First-principles data

Q: What does r²SCAN give for tetragonal Sc2IrPd3Sn4 (No. 115)?
A: The 5s orbital population per Sn atom (occupied states) is 1.4, the occupied Sn 5s band centre relative to E_F is -8.00 eV, the 5p orbital population per Sn atom (occupied states) is 2.9 and the occupied Sn 5p band centre relative to E_F is -3.39 eV.

Task: estimate the r²SCAN+rVV10 result for tetragonal SbCl3F2 (No. 82).
Answer: 5s orbital population per Sb atom (occupied states) 1.0, VBM-referenced center of mass of the occupied Sb 5s partial DOS -9.62 eV, 5p orbital population per Sb atom (occupied states) 1.2, VBM-referenced center of mass of the occupied Sb 5p partial DOS -4.17 eV, 3p orbital population per Cl atom (occupied states) 5.3 and VBM-referenced center of mass of the occupied Cl 3p partial DOS -1.07 eV

Task: estimate the r²SCAN+rVV10 result for hexagonal ordered Rb0.5K0.5Te (No. 189).
Answer: 5p orbital population per Te atom (occupied states) 4.8 and VBM-referenced center of mass of the occupied Te 5p partial DOS -1.55 eV

Task: estimate the r²SCAN+rVV10 result for cubic KCaCl3 (No. 221).
Answer: 3p orbital population per K atom (occupied states) 6.0, VBM-referenced center of mass of the occupied K 3p partial DOS -11.94 eV, 3p orbital population per Cl atom (occupied states) 5.8 and VBM-referenced center of mass of the occupied Cl 3p partial DOS -1.05 eV

Q: What does r²SCAN+rVV10 give for monoclinic Tl2AmP2S7 (No. 12)?
A: The 3p orbital population per P atom (occupied states) is 2.9, the 3p orbital population per S atom (occupied states) is 4.5 and the VBM-referenced center of mass of the occupied S 3p partial DOS is -2.43 eV.

Task: estimate the r²SCAN result for cubic MgWPt6 (No. 225).
Answer: 5d orbital population per W atom (occupied states) 4.8, occupied W 5d band centre relative to E_F -3.90 eV, 5d orbital population per Pt atom (occupied states) 9.0 and occupied Pt 5d band centre relative to E_F -3.95 eV

Q: What does r²SCAN+rVV10 give for PaCl4F (I4/m)?
A: The 6d orbital population per Pa atom (occupied states) is 1.7, the VBM-referenced center of mass of the occupied Pa 6d partial DOS is -2.44 eV, the 5f orbital population per Pa atom (occupied states) is 1.5, the VBM-referenced center of mass of the occupied Pa 5f partial DOS is -1.17 eV, the 3p orbital population per Cl atom (occupied states) is 5.2 and the VBM-referenced center of mass of the occupied Cl 3p partial DOS is -1.18 eV.

Q: What does r²SCAN give for tetragonal LaAgSbO (No. 129)?
A: The 5s orbital population per Sb atom (occupied states) is 1.7, the occupied Sb 5s band centre relative to E_F is -9.13 eV, the 5p orbital population per Sb atom (occupied states) is 3.9, the occupied Sb 5p band centre relative to E_F is -2.06 eV, the 2p orbital population per O atom (occupied states) is 4.7 and the occupied O 2p band centre relative to E_F is -3.97 eV.

Task: estimate the r²SCAN+rVV10 result for triclinic C18H18BNO (No. 2).
Answer: 2p orbital population per C atom (occupied states) 2.8, VBM-referenced center of mass of the occupied C 2p partial DOS -4.95 eV, 1s orbital population per H atom (occupied states) 0.7, VBM-referenced center of mass of the occupied H 1s partial DOS -6.15 eV, 2p orbital population per B atom (occupied states) 1.9 and VBM-referenced center of mass of the occupied B 2p partial DOS -3.86 eV

Q: What does r²SCAN give for monoclinic La2Pt (No. 12)?
A: The 5d orbital population per La atom (occupied states) is 2.1, the occupied La 5d band centre relative to E_F is -1.79 eV, the 4f orbital population per La atom (occupied states) is 0.1, the occupied La 4f band centre relative to E_F is -2.01 eV, the 5d orbital population per Pt atom (occupied states) is 8.9 and the occupied Pt 5d band centre relative to E_F is -3.58 eV.

Task: estimate the r²SCAN result for monoclinic Sr3CuSn3 (No. 12).
Answer: 3d orbital population per Cu atom (occupied states) 9.8, occupied Cu 3d band centre relative to E_F -2.64 eV, 5s orbital population per Sn atom (occupied states) 1.6, occupied Sn 5s band centre relative to E_F -7.12 eV, 5p orbital population per Sn atom (occupied states) 3.6 and occupied Sn 5p band centre relative to E_F -1.79 eV

Task: estimate the r²SCAN+rVV10 result for rhombohedral Ni2SbSe3 (No. 166).
Answer: 4p orbital population per Se atom (occupied states) 4.4 and occupied Se 4p band centre relative to E_F -3.94 eV

Task: estimate the r²SCAN+rVV10 result for La4P2SeCl (P2/m).
Answer: 5d orbital population per La atom (occupied states) 2.1, occupied La 5d band centre relative to E_F -2.91 eV, 4f orbital population per La atom (occupied states) 0.2, occupied La 4f band centre relative to E_F -2.32 eV, 3p orbital population per P atom (occupied states) 3.7 and occupied P 3p band centre relative to E_F -2.83 eV

Q: What does r²SCAN+rVV10 give for CsHgScTe3 (Cmcm)?
A: The 5s orbital population per Te atom (occupied states) is 1.8, the VBM-referenced center of mass of the occupied Te 5s partial DOS is -11.04 eV, the 5p orbital population per Te atom (occupied states) is 4.8 and the VBM-referenced center of mass of the occupied Te 5p partial DOS is -2.25 eV.

Q: What does r²SCAN give for rhombohedral Sc3Cu2Ga7 (No. 166)?
A: The 3d orbital population per Sc atom (occupied states) is 1.9, the occupied Sc 3d band centre relative to E_F is -1.70 eV, the 3d orbital population per Cu atom (occupied states) is 9.7, the occupied Cu 3d band centre relative to E_F is -3.88 eV, the 4s orbital population per Ga atom (occupied states) is 1.0 and the occupied Ga 4s band centre relative to E_F is -7.23 eV.

Task: estimate the r²SCAN result for tetragonal MgIn5 (No. 123).
Answer: 5s orbital population per In atom (occupied states) 1.3, occupied In 5s band centre relative to E_F -4.65 eV, 5p orbital population per In atom (occupied states) 1.9 and occupied In 5p band centre relative to E_F -3.44 eV

Q: What does r²SCAN+rVV10 give for triclinic C14H14IN3O2 (No. 2)?
A: The 2p orbital population per C atom (occupied states) is 2.8, the VBM-referenced center of mass of the occupied C 2p partial DOS is -5.07 eV, the 1s orbital population per H atom (occupied states) is 0.7, the VBM-referenced center of mass of the occupied H 1s partial DOS is -5.55 eV, the 2p orbital population per O atom (occupied states) is 4.2 and the VBM-referenced center of mass of the occupied O 2p partial DOS is -4.27 eV.

Q: What does r²SCAN give for monoclinic Zr2Co2Ga (No. 15)?
A: The 4d orbital population per Zr atom (occupied states) is 3.1, the occupied Zr 4d band centre relative to E_F is -2.22 eV, the 3d orbital population per Co atom (occupied states) is 7.8, the occupied Co 3d band centre relative to E_F is -2.19 eV, the 4s orbital population per Ga atom (occupied states) is 1.2 and the occupied Ga 4s band centre relative to E_F is -7.21 eV.

Task: estimate the r²SCAN result for rhombohedral Ce2Ni3Os (No. 166).
Answer: 5d orbital population per Ce atom (occupied states) 2.7, occupied Ce 5d band centre relative to E_F -2.85 eV, 4f orbital population per Ce atom (occupied states) 1.1, occupied Ce 4f band centre relative to E_F -1.16 eV, 3d orbital population per Ni atom (occupied states) 8.8 and occupied Ni 3d band centre relative to E_F -2.13 eV

Q: What does r²SCAN give for FeCoZnGe (I-4m2)?
A: The 4s orbital population per Ge atom (occupied states) is 1.5, the occupied Ge 4s band centre relative to E_F is -10.22 eV, the 4p orbital population per Ge atom (occupied states) is 3.4 and the occupied Ge 4p band centre relative to E_F is -4.88 eV.

Q: What does r²SCAN give for La3Ni8Ag (R3m)?
A: The 5d orbital population per La atom (occupied states) is 2.7, the occupied La 5d band centre relative to E_F is -2.76 eV, the 4f orbital population per La atom (occupied states) is 0.3, the occupied La 4f band centre relative to E_F is -1.82 eV, the 3d orbital population per Ni atom (occupied states) is 8.9 and the occupied Ni 3d band centre relative to E_F is -1.71 eV.

Task: estimate the r²SCAN+rVV10 result for monoclinic Rb6H2ICl3 (No. 12).
Answer: 3p orbital population per Cl atom (occupied states) 5.8 and VBM-referenced center of mass of the occupied Cl 3p partial DOS -2.45 eV

Q: What does r²SCAN give for monoclinic NaGaWO5 (No. 15)?
A: The 2p orbital population per O atom (occupied states) is 4.9 and the VBM-referenced center of mass of the occupied O 2p partial DOS is -2.20 eV.

Q: What does r²SCAN give for tetragonal CaAuZnSi2 (No. 119)?
A: The 5d orbital population per Au atom (occupied states) is 9.6, the occupied Au 5d band centre relative to E_F is -5.80 eV, the 3d orbital population per Zn atom (occupied states) is 10, the occupied Zn 3d band centre relative to E_F is -8.01 eV, the 3p orbital population per Si atom (occupied states) is 3.7 and the occupied Si 3p band centre relative to E_F is -3.69 eV.